Computed values

Calculations on CrReO6 in P4/mmm with LDA yield a DOS within ~0.2 eV of EF of 0.290 states/eV per atom.
With LDA, we obtain for Cd3OSi in Imma, orthorhombic a DOS within ~0.2 eV of EF of 0.197 states/eV per atom.
With optB88-vdW, we obtain for Pt3Zr in I4/mmm, tetragonal a DOS within ~0.2 eV of EF of 0.435 states/eV per atom, an average electron speed at the Fermi level of 4.371 10⁵ m/s, a GH of 88.38 GPa, a Young's modulus E in the Hill approximation of 233.6 GPa, an elastic stiffness coefficient c11 of 289.2 GPa and an elastic stiffness coefficient c12 of 178.0 GPa.
Calculations on Al5PtTi4 in P4/m, tetragonal with r²SCAN yield a DOS within ~0.2 eV of EF of 0.543 states/eV per atom.
Calculations on Al3CoCu3Pt in P4mm, tetragonal with PBEsol+SOC yield a DOS within ~0.2 eV of EF of 0.323 states/eV per atom, a largest atomic spin magnetic moment of 0.565 Bohr magnetons and a largest single-atom μ_orb (magnitude) of 0.029 Bohr magnetons.
With HSE06, we obtain for Ga5Zn in Cmmm, orthorhombic a DOS within ~0.2 eV of EF of 0.313 states/eV per atom.
Calculations on AlMo3Nb3Ta in R3, rhombohedral (+0.75% biaxial strain parallel to (11-20)) with PBEsol yield a DOS within ~0.2 eV of EF of 0.606 states/eV per atom, an energy relative to the unstrained structure of 1.725 meV/atom and a direction-averaged in-plane stress σip (positive for tension) of 2.513 GPa.
With PBEsol, we obtain for GdPd3B in Pm-3m a DOS within ~0.2 eV of EF of 0.723 states/eV per atom, a spin polarization near EF of -4.92 % and a largest atomic spin magnetic moment of 6.778 Bohr magnetons.
Calculations on MnIrCoSn in F-43m (-2% uniaxial strain along [110]) with PBEsol yield a DOS within ~0.2 eV of EF of 0.274 states/eV per atom, an average electron speed at the Fermi level of 5.922 10⁵ m/s, a spin polarization near EF of 86.13 %, a largest atomic spin magnetic moment of 3.400 Bohr magnetons, an energy relative to the unstrained structure of 3.374 meV/atom and an axial stress under uniaxial loading (tensile positive) of -3.767 GPa.
With optB86b-vdW+U+SOC, we obtain for ScZrBi in P4/nmm a DOS within ~0.2 eV of EF of 0.919 states/eV per atom.
Calculations on BiCrPt6 in P4/mmm, tetragonal with optPBE-vdW yield a DOS within ~0.2 eV of EF of 1.079 states/eV per atom, a spin polarization near EF of 53.05 % and a largest atomic spin magnetic moment of 2.898 Bohr magnetons.
Calculations on NbCrN in P4/nmm (+1.6% biaxial strain in the (100) plane, other dimensions held) with LDA yield a DOS within ~0.2 eV of EF of 0.387 states/eV per atom.
With PBEsol, we obtain for Mo3Au5 in Cmmm (at 6 GPa) a DOS within ~0.2 eV of EF of 1.152 states/eV per atom.
Calculations on Co5Mo2Rh in Amm2, orthorhombic (+3% biaxial strain parallel to (010)) with HSE03 yield a DOS within ~0.2 eV of EF of 0.522 states/eV per atom, a spin polarization near EF of 20.80 % and a largest atomic spin magnetic moment of 1.874 Bohr magnetons.
Calculations on Cu7Ti3 in C2/m, monoclinic with PBEsol yield a DOS within ~0.2 eV of EF of 0.981 states/eV per atom.
With PBEsol, we obtain for Pd2PtSe3Te3 in P3m1, trigonal a DOS within ~0.2 eV of EF of 0.424 states/eV per atom.